r²SCAN+rVV10 predicts that monoclinic (P21/c) ZrO2 with Al on 3.12% of the cation sites and V on 3.12% of the cation sites (stress-free, one quasi-random Zr30AlVO64 cell) has a β of 98.9 deg and a crystal volume per cation-sublattice site of 34.87 Å3.
r²SCAN+rVV10 predicts that HfO₂:La,Y (P21/c monoclinic), La on 3.12% and Y on 3.12% of cation sites, compensating vacancies on 1.56% of O sites (stress-free, Hf₃₀LaYO₆₃ SQS supercell, one configuration) has a β of 99.0 deg and a crystal volume per cation-sublattice site of 34.70 Å3.